Calculated properties

1. Ag8BrCl (Amm2): DFT-r2SCAN net magnetization 0.00 μB/atom